amorphous InGaZnO4 (cooled at 270 K/ps), Zn atom (neighbours O at 1.91, 1.96, 2.00 and 2.08 Å; nearest metal Zn at 2.89 Å; 2.42 Å from the defect) at an O vacancy (charge +2; the missing O was bonded to 1 In, 1 Ga and 2 Zn; nearest metals In at 2.4 Å, Zn at 2.4 Å, Ga at 2.6 Å, Zn at 3.0 Å and Zn at 3.2 Å) by HSE06 on r2SCAN geometries (remark: such values missed their lab check; a learned potential made the glass) → C_Q(⁶⁷Zn) 29.5 MHz, quadrupolar asymmetry parameter ηQ 0.85